We ran r²SCAN+rVV10 on cubic Ge₃N₄ (space group I4̄3d, cubic) (remark: doubtful) and found that its m_h* (harmonic average over directions) is 1.477 m₀. When monoclinic Br₄GePb (space group C2/m, monoclinic) (at the lattice parameters of PbGeCl₄) is calculated with DFT-PBEsol (remark: doubtful), the m_h* (harmonic average over directions) is 0.885 m₀. When orthorhombic GaO₄V (space group Cmmm, orthorhombic) (at the lattice parameters of AlVO₄) is calculated with DFT-PBE, the m_h* (harmonic average over directions) is 1.710 m₀. We ran AM05 on rhombohedral Al₂O₆SrTi (space group R32, rhombohedral) and found that its m_h* (harmonic average over directions) is 1.292 m₀. We ran GLLB-SC on a sheet of Mo₂SSe₃ (-1.6% in-plane biaxial strain) and found that its m_h* (harmonic average over directions) is 0.639 m₀. We ran DFT-PBEsol on rhombohedral AlGaP₂ (space group R3m, rhombohedral) (at the lattice parameters of GaAlAs₂) and found that its m_h* (harmonic average over directions) is 0.207 m₀, its G_VRH is 44.57 GPa, its E_VRH is 102.8 GPa, its stiffness matrix element C11 is 114.1 GPa and its stiffness matrix element C12 is 19.94 GPa. When monoclinic GeN₈Si₅ (space group Cc, monoclinic) (+2% biaxial strain in (001), no Poisson relaxation) is calculated with GFN1-xTB (tight binding) (remark: doubtful), the m_h* (harmonic average over directions) is 2.498 m₀. We ran DFT-PBE on orthorhombic AlGaPSb (space group Pmm2, orthorhombic) and found that its m_h* (harmonic average over directions) is 0.160 m₀. When rhombohedral GaIn₂N₅Sc₂ (space group R3m, rhombohedral) ((0001) biaxial strain, ε = +1%) is calculated with DFT-PBEsol (remark: doubtful), the m_h* (harmonic average over directions) is 0.454 m₀. We ran DFT-PBE on orthorhombic CdTe₄Zn₃ (space group Amm2, orthorhombic) and found that its m_h* (harmonic average over directions) is 0.171 m₀. When tetragonal GeLi₂S₄Sr (space group I4̄2m, tetragonal) ((001) biaxial strain, ε = -1.6%) is calculated with DFT (LDA), the m_h* (harmonic average over directions) is 0.770 m₀, the strain energy per atom is 3.286 meV/atom and the average in-plane normal stress (+ tensile, − compressive) is -1.606 GPa. We ran DFT (r2SCAN) on trigonal InN₃Sc₂ (space group P3̄m1, trigonal) ((101̄0) biaxial strain, ε = -2%) and found that its m_h* (harmonic average over directions) is 0.421 m₀, its strain energy per atom is 13.79 meV/atom and its average in-plane normal stress (+ tensile, − compressive) is -9.721 GPa.